DFT results

crystal; symmetry; case; functional; remark; result
beta-Si3N4; P6_3/m; (P_Si–P_Si) defect complex, charge -2, atom: N with 1 P at 1.53 Å and 1 Si at 1.66 Å, 1.5 Å from the defect; r2SCAN ΔSCF; such values missed their lab check; "nitrogen 1s core-electron binding energy minus its value at the same site in the defect-free lattice -2.08 eV; ΔEB(N 1s) relative to the perfect-crystal N site average -2.38 eV; initial-state contribution to the N 1s core-level shift relative to the same site in the perfect crystal -2.03 eV; screening contribution to the N 1s binding-energy shift with respect to the corresponding site in the pristine crystal -0.05 eV"
diamond cubic Si; -; (Sb_Si–C_i) defect complex, charge 0, Cs symmetry, local vibrational mode: the 3rd highest of 3, mostly of atoms other than the defect's C; RPBE at r2SCAN's lattice; -; ω_harm (64-site cell, 1 k-point) 530 cm⁻¹
Ir4Si5; P2_1/m; r²SCAN geometry, b < a < c setting; PBEsol + Boltzmann transport with a constant mean free path; "the same calculation in r2SCAN missed its lab check; so anisotropic that a polycrystal's value can lie far from the mean"; 295 K ordinary Hall coeff. (low field, avg. over directions, − for electrons, + for holes) -3.46 ×10⁻¹⁰ m³/C
clean ruthenium (0001) surface; -; inhibitor layer of ethanethiol (bound by EtSH → C2H5S* + ½ H2), 1.57 nm² of surface per supercell; RPBE//r2SCAN+rVV10; r2SCAN+rVV10 missed its lab check on layers' densities and losses; "differential reaction energy per molecule between coverages of 0 and 0.6 nm⁻² -1.64 eV; differential reaction energy per molecule between coverages of 0.6 and 1.3 nm⁻² -1.50 eV; differential reaction energy per molecule between coverages of 1.3 and 1.9 nm⁻² -1.28 eV; differential reaction energy per molecule between coverages of 1.9 and 2.5 nm⁻² -1.21 eV; differential reaction energy per molecule between coverages of 2.5 and 3.8 nm⁻² -1.11 eV; differential reaction energy per molecule between coverages of 3.8 and 4.4 nm⁻² -0.77 eV"
reaction dmap* + H2O* → Hdmap* + OH* on Cu(111); -; Hdmap: 1-dimethylamino-2-propanol, dmap: 1-dimethylamino-2-propoxide; r2SCAN+rVV10//rev-vdW-DF2; not checked against measurements; ΔE_rxn (species adsorbed separately) 0.36 eV
zinc-blende GeSi; F-43m; Pb on Ge's site, ordered model, neutral; r2SCAN meta-GGA; -; on-site IFC of Pb (isotropic) 11.3 eV/Å²
interstitial H in amorphous In-Ga-Zn oxide (In:Ga:Zn = 5:1:3); -; mean over sites; HSE06 (relaxed in HSE06); "a learned potential made the glass; not checked against measurements; only 4 of 24 sites gave a value; in r2SCAN it would probably ionise first at some sites; a larger cell would probably lower r2SCAN's barrier at most sites"; minimum barrier for a single hop converting M–H to hydroxyl, q = -1 0.97 eV
RuAl; Pm-3m; in shear on (123) along [-1-11], other stresses relaxed; r2SCAN meta-GGA; -; "lowest phonon frequency on a small supercell's q-grid at shear strain γ = 14% (zone-center acoustic modes omitted, negative for an unstable mode) 2.39 THz; lowest phonon frequency on a small supercell's q-grid at shear strain γ = 17.5% (zone-center acoustic modes omitted, negative for an unstable mode) 1.59 THz"
a (001) superlattice of perovskite SrTiO3 and BaZrO3; -; 1 and 1 cation planes in turn, stress-free, space group Pc, pseudocubic axes a ≤ b; r2SCAN+rVV10; not checked against measurements; "a-axis length 4.068 Å; length of lattice vector b 4.068 Å; cell length c 4.045 Å; volume per formula unit 66.96 Å^3; average cation–anion–cation bond angle between linked octahedra 167.3 deg; max. cell-angle deviation from 90° 0.2 deg"
In-doped tetragonal (P42/nmc) ZrO2 with In on 6.25% of cation sites and compensating vacancies on 1.56% of O sites; -; fully relaxed, single Zr30In2O63 SQS; r2SCAN+rVV10; -; volume per cation 33.61 Å^3
clean Ge(001)-(2×1) surface; -; "reaction C2H2(g) → C2H2* (addition to dangling bonds; one C atom bonds to each site) at neighbouring atoms of two dimers in one row (bare Ge and bare Ge), slab model with a 2.56 nm² lateral cell"; RPBE//r2SCAN+rVV10; not checked against measurements; "adsorption energy prior to reaction, negative for binding 0.01 eV; E_rxn (product vs. separated reactants) 0.45 eV"
clean molybdenum (110) surface; -; "triethylaluminium adsorbed on a full inhibitor layer of aniline (bound by aniline → C6H6N* + ½ H2; 2.6 per nm²), 1.54 nm² of surface per supercell"; optB88-vdW//r2SCAN+rVV10; not checked against measurements; adsorption energy for molecular (undissociated) adsorption, negative if favourable -1.14 eV
amorphous HfO2 with 3.3 Cl per nm² put in place of OH, relative to a starting surface with 6.7 OH per nm²; -; removal of one surface atom as HfCl4(g), periodic surface cell, 1.20 nm² in area; HSE06//r2SCAN+rVV10; "not checked against measurements; a rebuilt layer, which a real surface needn't reach; an upper bound; one patch of a glass that a learned potential made"; lowest removal energy found among the sites, with any ligands supplied by the surface 6.39 eV
an isolated pair of neutral Cs and Au atoms; -; lowest electronic state found, head-on collision, by centre-of-mass energy; scalar-relativistic Hartree-Fock; not checked against measurements; "minimum approach distance at an energy of 1000 eV 0.783 Å; minimum approach distance at an energy of 3000 eV 0.574 Å"
gas-phase ion-pair formation e⁻ + Zn(CH2SiMe3)Cl → Zn(CH2SiMe3)⁺ + Cl⁻ + e⁻; -; -; B2GP-PLYP-D3(BJ)//ωB97X-D3(BJ); not checked against measurements; Eth (thermochemical, 0 K) 7.98 eV
isolated neutral Zn–Ag diatomic system; -; lowest-energy state found, with respect to the isolated atoms; scalar-relativistic ωB97M-V; not checked against measurements; "pair interaction energy at an interatomic distance of 1.3 Å 40.81 eV; pair interaction energy at an interatomic distance of 1.4 Å 25.88 eV; pair interaction energy at an interatomic distance of 1.5 Å 16.38 eV; pair interaction energy at an interatomic distance of 1.6 Å 10.28 eV; pair interaction energy at an interatomic distance of 1.8 Å 3.807 eV; pair interaction energy at an interatomic distance of 2 Å 1.115 eV"